| Crystal | System | Theory | Remark | Transition level above valence band of amorphous InGa3Zn2O8 (+5/+4) [eV] |
|---|---|---|---|---|
| O vacancy next to 2 substitutional N on 2 neighboring O sites, near the interface of amorphous HfO2 on amorphous InGa3Zn2O8 | 0.2 Å deep in a-HfO2, measured from interface 1 | HSE06 | one site in one model; a metastable level; a nearby site is lower; a lower state of another sort isn't counted; includes a wider rearrangement of the stack; this method missed its lab check | 1.42 |